Calculated properties

Co6HfZr2Si6 (space group I4/mmm)
functional: rVV10
density of electronic states g(E) within roughly 0.4 eV on either side of the Fermi level: 0.599 states/eV per atom

(11-20)-oriented TiPt2Al4 surface (space group R-3m), t_film = 10.7 Å
functional: GGA-PBEsol
computed VBM–CBM gap: 0.00 eV